dhcp La; rev-vdW-DF2; net magnetic moment μ: 0.00 μB/atom
Rb2CuCl4 (#64); vdW-DF3-opt2 (remark: in its own antiferromagnetic order); net magnetic moment μ: 0.00 μB/atom
cubic CoSe2 (Pa-3); r²SCAN+rVV10; net magnetic moment μ: 0.33 μB/atom
GdPd (Cmcm); DFT-LDA (remark: in its own antiferromagnetic order); net magnetic moment μ: 0.00 μB/atom